Computed values

1. third transition state in the aqueous oxidation of the In-As bond of In(OH)2(H2O)-AsH2 (a cluster model of InAs) by H2O2 with H3O⁺, 3 further explicit waters, etchant at 1 mol/L, its parts already together, multistep oxidation; at this point: In-As breaks: ωB97M-V/SMD//B3LYP-D4 (remark: the vibrations don't confirm a saddle) Wiberg bond index of the In–As bond to the leaving group 0.07, central In atomic charge (IAO) 1.62 e, net atomic charge of the leaving As from IAO population analysis 0.59 e